According to HSE06, the vacancy-Be pair (V_C–Be_C) in diamond (carbon) (spin-polarized, total moment 2 μB at charge state -2 and 1 μB at charge state -3) (remark: an unsure charge correction; from an extrapolated curve; such barriers missed their lab check, and real ones can be far lower) has an electron capture barrier Eb (classical, CCD, initial charge state q = -2) of 0.10 eV.
At the r2SCAN + Boltzmann transport level, LiIr3 in Imm2, #44 (remark: this method missed its lab check) shows an electrical resistivity due to phonon scattering at 295 K, current along a of 9.06 uOhm cm, a ρb(295 K), phonon-limited of 22.8 uOhm cm, a phonon-limited electrical resistivity along c at 295 K of 16.9 uOhm cm and a direction-averaged phonon-limited resistivity at 295 K of 14.1 uOhm cm.
At the RPBE on rescaled r2SCAN geometries level, a free-standing 1.16 nm thick (0001) film of Ti in P63/mmc (5 atomic layers, 300 K, current along [11-20]) (remark: not checked against measurements; functionals differ widely on its moments) shows a ballistic electrical conductance per unit transverse length of 8.64 G₀/nm, a G_ballistic/A of 0.571 ×10¹⁵ S/m², a ballistic conductance per unit area relative to bulk of 0.921, a σ/σ_bulk in the constant relaxation time approximation with τ = τ_bulk of 0.748 and a max(Gup, G_down)/G_total in the ballistic limit of 50 %.
According to ωB97M-V//r2SCAN+rVV10, the reaction Zr* + 4 F* + 4 H2(g) → Zr vacancy + ZrH4(g) + 4 HF(g) at a top Zr atom (originally bonded to 6 F; already out on the surface, 6.4 Å from its lattice site) on fluorinated (-111) surface of monoclinic ZrO2 with 18.0 F atoms per nm² (1.33 nm² supercell with the surface rebuilt) (remark: r2SCAN+rVV10 missed its lab check on which materials etch; the surface has many rebuilt forms, and lower ones may exist; the surface is metastable, as it has a lower form) has an overall energy of reaction per atom etched of 11.71 eV.
According to r2SCAN+rVV10, the band of the Si-O stretch of OH bonded to Si (3 modes per cell) at the reacting site before the step O-H* + O-Hf(OH)3* → (O)2Hf(OH)2* + H2O (earlier: HfCl4 binds at O-H and loses Cl as HCl, then H2O replaces the grafted group's Cl with OH, releasing HCl (three times)) on a-SiO2 (4.1 OH/nm²) (supercell cross-section 1.5 nm²) (remark: not checked against measurements; one small patch, and a learned potential made the glass) has an out-of-plane IR intensity per cell of 78 km/mol.
At the r2SCAN ΔSCF level, the Si-F pair (Si_C–F_C) in 4H-silicon carbide in P6_3mc, #186 (4H polytype, charge +1, on the C site with 4 Si at 1.89 Å, atom: F with 2 Si at 1.79 to 1.80 Å, part of the defect) (remark: such values missed their lab check, which had only other elements) shows a F 1s core-level shift with respect to F_C in the +1 charge state of 0.05 eV, an initial-state component of the F 1s XPS chemical shift, referenced to fluorine substituting for carbon in the +1 charge state of 0.03 eV and a final-state screening term in ΔEB(F 1s) relative to F_C(q = +1) of 0.02 eV.
According to PW6B95-D3(BJ)//ωB97X-D3(BJ), the encounter complex for gas-phase conversion of ScHBr2 and AlH3 into ScH2Br and AlH2Br by ligand exchange (singlet state) (remark: not checked against measurements) has an enthalpy change from the free reactants at 298 K of -188.2 kJ mol⁻¹.
According to r2SCAN+rVV10, the band of the Hf-O stretch of OH bonded to Hf (2 modes per cell) on amorphous HfO2 with 6.7 OH per nm² (1.2 nm² cell) (remark: such values missed their lab check in r2SCAN+rVV10; one small patch, and a learned potential made the glass) has an intensity-weighted ⟨ν̃_harm⟩ of 566 cm-1.
According to r2SCAN+rVV10, a (110) superlattice of perovskite SrTiO3 and SrHfO3 (1 and 3 cation planes in turn, stress-free, space group P21, pseudocubic axes a ≤ b) (remark: this method missed its lab check; the cell is polar, so this may be a frozen ferroelectric's response; omits the quantum motion that keeps real SrTiO3 non-polar) has a frequency of the soft mode polarized along a of 199 cm-1, a b-axis soft-mode frequency of 207 cm-1, a polar soft-mode frequency ωSM along c of 135 cm-1, a proportion of the ionic dielectric response along a arising from the soft phonon of 0.13, a soft-mode fraction of the ionic dielectric constant along b of 0.29 and a soft-mode fraction of the ionic dielectric tensor component ε_ion,cc of 0.14.
At the r2SCAN level, interstitial Co in amorphous GeSe (+1 charge state, average over supercells) (remark: not checked against measurements; a learned potential made the glass; charge or spin leaves the guest in some cells; an electronic state is unsure) shows a migration energy barrier to a distance of 10 Å, referenced to the lowest site of 1.50 eV.
At the PBEsol level, the band of the up-and-down vibration of H bonded to three Mo (mixed with the in-plane vibration of H bonded to three Mo; one mode per cell) at the reacting site after the step C5H5* → C5H4* + H* (earlier: Cp is adsorbed alone) on bare (110)-oriented Mo (supercell cross-section 1.1 nm²) (remark: not checked against measurements; the product may have lower forms) shows an out-of-plane IR intensity per cell of 0.0 km/mol.
According to r2SCAN+rVV10, B-for-Si substitution at the commensurate interface of tetragonal MoSi2(110) with two-layer graphene (1 solute atom/0.71 nm², supercell matching 4:13 surface cells, rotation θ = 13.9°, ε(graphene) = 2.1%, 1.8%) (remark: not checked against measurements; an idealized interface, with no sites tried inside the graphene; the solute relaxes over 1 Å off that site) has a min E_seg vs. substitutional solute in bulk MoSi2 (E_seg < 0: segregation favored) of -0.16 eV.
At the DD-RSH-CAM level, Se on the S site (Se_S) in hexagonal cadmium sulfide (remark: a charge may not be stable) shows an E(0/2+) - E_VBM of 0.16 eV and an E_CBM - E(0/2+) of 2.65 eV.
According to r2SCAN, a Ga atom (bonded to 4 O; 3.61 Å from the defect) at an O vacancy holding two H (charge +2; as one H on metal and a hydroxyl; the missing O was bonded to 2 Ga and 2 Zn; nearest metals Ga at 1.7 Å, Ga at 2.3 Å, Zn at 2.4 Å, Zn at 2.5 Å and Ga at 3.5 Å) in a-Ga-Zn-O (cation ratio Ga:Zn = 2:1) (remark: not checked against measurements; a learned potential made the glass; without the cell's charged background, about 0.2 eV higher per unit of positive charge; with the core hole its sign may differ) has an initial-state chemical shift of the Ga 1s binding energy from its mean in the defect-free film of 0.14 eV and a change in the atom's initial-state Ga 1s binding energy on introducing the defect of 0.13 eV.
According to r2SCAN, B replacing one Si atom near the interface of the HfO2/Si(001) stack after H addition (depth 8.6 Å in the Si, upper (001) face against HfO2, interface 1) (remark: one site in one model; one charge is only metastable; the same calculation in HSE06 missed its lab check) has a thermodynamic charge-state transition energy (0/-1) from the top of the silicon valence band of 0.99 eV.
At the PBEsol level, the band of the antisymmetric deformation of CH3 bonded to Si (2 modes per cell) at the reacting site after the step SiH3CH3(g) → SiH2CH3* + H* (at two bonded surface atoms (bare Ge and bare Ge)) on Si(110) surface with all other sites capped by H (supercell cross-section 1.3 nm²) (remark: not checked against measurements; the product may have lower forms; rough, from few k-points) shows an in-plane IR intensity per cell (x + y) of 9.8 km/mol.
According to r2SCAN+rVV10, Zn-Hf codoped zincblende Al0.75Sc0.25N with 4.17% and 4.17% of the cations replaced, respectively (fully relaxed, single Al32Sc12Hf2Zn2N48 SQS) has a cell volume divided by the number of cation sites of 23.11 Å3.
At the r2SCAN level, ruthenium aluminide in Pm-3m, #221 (under uniaxial tension along [210], all other stress components relaxed) (remark: past the first instability in r2SCAN) shows a smallest Christoffel matrix eigenvalue ρv² over all directions at 17.5% tensile strain of 31.7 GPa.
According to LAK on r2SCAN geometries, a Zn atom (with a share of the trapped electrons; neighbours O at 1.95, 1.95 and 2.07 Å; nearest metal In at 2.68 Å; 1.95 Å from the defect) at an O vacancy (charge 0; the missing O was bonded to 2 In and 2 Zn; nearest metals In at 1.2 Å, Zn at 2.0 Å, In at 2.5 Å, Zn at 2.7 Å and Zn at 3.6 Å) in amorphous In-Zn oxide (In:Zn = 1:5) (remark: such values missed their lab check; a learned potential made the glass) has a ⁶⁷Zn quadrupole coupling constant (C_Q) of 18.7 MHz and an asymmetry parameter of the nuclear quadrupole interaction of 0.73.
At the HSE06 ΔSCF on r2SCAN+rVV10 geometries level, a C atom (in C4H12NSi; bonded to 2 H, N and C; one of 2 alike) of the adsorbed product of the step Ge-H* + SiH2(NEt2)2 → Ge-SiH2(NEt2)* + HNEt2 on H-covered Ge(100)-p(2×1) with all dimers doubly occupied (one H per dimer Ge) (surface coverage 0.78 nm⁻²) (remark: its lab check passed, but had no case like this; the product may have lower forms) shows a BE(C 1s) relative to E_vac of the surface prior to adsorption (single-line experimental calibration) of 290.53 eV.
According to HSE06, the Si-N pair (Si_Y–N_O) in cubic yttrium oxide in Ia-3, #206 (charge -1, spin 1/2, on the Y site with 6 O at a mean 2.28 Å, about C1 symmetry, nucleus: O with 4 Y at 2.23 to 2.30 Å, 4.26 Å from the atom with the most spin) (remark: this charge is never the stable one) has an isotropic ¹⁷O hyperfine constant A_iso of -17.8 MHz, an electron–nuclear dipolar coupling constant T for ¹⁷O (A∥ = A_iso + 2T) of -3.58 MHz, a ¹⁷O NQCC of -1.06 MHz, a nuclear quadrupole coupling asymmetry η of 0.33, an atomic spin population (Voronoi partitioning) of 0.068 electrons and a s contribution to the site's PAW-sphere spin magnetisation of 0.002 electrons.
According to TASK on r2SCAN+rVV10 geometries, a parallel-plate capacitor of wurtzite-type Al0.67Sc0.33N(0001) with both Pt(111) plates grounded (8 cation planes thick, ordered alloy with zigzag chains of the rarer cation, fcc Pt strained to fit the film, abrupt single-domain model, with Sc in place of all the outermost cations at its top interface, at the top electrode) (remark: the same calculation in r2SCAN+rVV10 missed its lab check; includes any change in the interface's bonding) has a Φn(P away from electrode) − Φn(P toward electrode) of -0.87 eV.
At the HISS level, a C vacancy near the interface of SiO2 on 4H-SiC(1-100) (2.1 Å into the 4H-SiC from interface 2, at a site bonded to 4 Si) (remark: one site in one model; shallow levels aren't counted; the defect moves or rebonds away from this site) shows a stable charge state q at EF = EV (4H-SiC) of 2 e and a thermodynamically stable charge state with the Fermi level at the 4H-SiC CBM of -2 e.
At the HSE06 on r2SCAN geometries level, an In atom (neighbours O at 2.03, 2.08, 2.10, 2.13 and 2.23 Å; nearest metal In at 3.26 Å; 2.76 Å from the defect) at interstitial H (charge 0; as H on metal; nearest metals Zn at 1.8 Å, In at 2.2 Å, In at 2.8 Å, In at 3.0 Å and Zn at 3.1 Å) in a-In-Zn-O (cation ratio In:Zn = 5:1) (remark: a learned potential made the glass; the structure isn't a minimum in HSE06; this form is never the stable one in HSE06) shows an atomic s spin population ρs in the PAW sphere of -0.002 electrons, a p spin population ρp inside the atom's PAW sphere of -0.002 electrons and a d-orbital spin population in the atom's PAW sphere of 0.001 electrons.
At the r2SCAN level, an O atom (bonded to 2 In and 1 Ga; to 3 In and 1 Ga without the defect; 3.05 Å from the defect) at an O vacancy holding two H (charge +2; as one H on metal and a hydroxyl; the missing O was bonded to 1 In and 2 Ga; nearest metals Ga at 1.9 Å, Ga at 2.2 Å, In at 2.8 Å, In at 3.4 Å and In at 3.5 Å) in amorphous indium gallium zinc oxide with an atomic ratio of In:Ga:Zn = 3:1:1 (remark: not checked against measurements; a learned potential made the glass; without the cell's charged background, about 0.2 eV higher per unit of positive charge; with the core hole its sign may differ) shows an initial-state chemical shift of the O 1s binding energy from its mean in the defect-free film of -0.05 eV and a change in the atom's initial-state O 1s binding energy on introducing the defect of 0.21 eV.
According to r2SCAN+rVV10, the reaction Sc(acnac)* + 2 F* → Sc vacancy + ScF2(acnac)(g) (acnac = 4-iminopent-2-en-2-olate) at a top Sc atom (originally bonded to 5 F) on fivefold site of ScF3(100) (1.62 nm^2 surface supercell) (remark: not checked against measurements; includes a rearrangement of the surface; the vacancy's form may be peculiar to r2SCAN+rVV10) has an E_des(etch product) of 5.29 eV.
At the HISS level, an interfacial Al dangling bond backed by three N, with F added, in Si3N4 on the polar faces of Al0.25Ga0.75N (0.7 Å from interface 1 on the Al0.25Ga0.75N side, metal-face Al0.25Ga0.75N(0001) in contact with Si3N4) (remark: one site in one model; the site was built around H, so may be tight; a lower structure may be missing; not checked against measurements) shows a passivation energy ΔE_pass w.r.t. molecular F2 at EF − E_VBM = Eg/2 in Al0.25Ga0.75N (< 0 if exothermic) of -4.94 eV and a ΔE_pass for HF → 1/2 H2 passivation (exothermic < 0), EF at midgap of Al0.25Ga0.75N of -1.90 eV.
At the r2SCAN+rVV10 with HSE06 band edges level, I on the Sb site (I_Sb) in zinc blende gallium antimonide shows an upper limit of the stable charge-state range of 2 e and a minimum stable charge state of 0.00 e.
According to r2SCAN molecular dynamics, one impact of a neutral 25 eV He atom on uncovered W(100) substrate (perpendicular impact on a slab at 0 K, lateral offsets of 1.86 and 1.99 Å from two uppermost W atoms, depth positive below the highest host atom and negative above) (remark: one trajectory, not a mean) has a depth of the incident particle at 0.4 fs of -2.97 Å, a depth of the incident particle at 2.3 fs of -2.32 Å, a depth of the incident particle at 4.1 fs of -1.67 Å, a depth of the incident particle at 6 fs of -1.02 Å, a depth of the incident particle at 8 fs of -0.37 Å and a depth of the incident particle at 10 fs of 0.27 Å.
At the r2SCAN+rVV10 level, a surface Si atom (bonded to 3 N, and to C of the adsorbate; 0.4 Å above the adsorbate-free surface's top heavy atom) beside intact adsorbed acetic acid on bare (10-10) β-Si3N4 (surface coverage 0.76 nm⁻²) (remark: at best metastable, as a reacted form is lower; a bond of the surface opens) shows a shortest Si–N bond of 1.71 Å, a max. Si-N bond distance of 1.75 Å and a Si–C bond length to the adsorbate of 1.94 Å.
At the rev-vdW-DF2 level, SiH2Cl2* on CsCl-structured RuSi(110), Ru/Si-terminated, precovered with 7.2 Cl nm⁻² (cell cross-section 0.97 nm^2) (remark: the layer rearranges into a higher form than its reference, and a lower one may exist) shows a Bader charge on the adsorbate (net) of 0.08 e, a work function change upon adsorption, ΔΦ of 0.02 eV and a largest harmonic frequency of the adsorbed species of 1748 cm-1.
At the ωB97M-V/SMD//B3LYP-D4 level, the second transition state in the aqueous oxidation of the Si-C bond of Si(OSiH3)2(OH)-CH3 (a cluster model of a low-k organosilicate) by H2O2 (3 further explicit waters, etchant at 1 mol/L, multistep oxidation; at this point: C-O forms, Si-C breaks, O-O breaks and H transfer) (remark: probably too high, as this functional overestimates saddles with a long O-O bond) shows a Wiberg bond order (WBO) of the silicon–carbon bond to the leaving group of 0.57, an IAO net charge q(Si) of the central atom of 1.80 e and a charge of the departing C atom in the intrinsic atomic orbital basis of -0.80 e.